DFT results

Pb7S5SeTe (space group R3m) was studied in DFT (PBEsol) (remark: doubtful: the gap is so narrow that the bands may be inverted), where its hole mass (harmonic mean over directions) equals 0.105 m_e.